Calculated properties

Calculations on triple perovskite LiBa$_{3}$Os$_{2}$O$_{9}$ with r2SCAN yield a V$_{zz}$ at the Li nucleus of 0.02 ×10²¹ V/m².